Computed values

## indium on the hafnium site near the interface of a-HfO2 on a-In3GaZn2O8, site in the amorphous HfO2 film, 5.6 Å off interface 2, CN = 6 (O)
r²SCAN results
remark: one site in one model; involves a charge at which the stack's own anions bond to each other; the same calculation in HSE06 missed its lab check
transition level above valence band of amorphous In3GaZn2O8 (+1/-1): 0.41 eV